According to r²SCAN+rVV10, Mo₃S₅Se in P3m1 has a calculated Eg of 0.7 eV.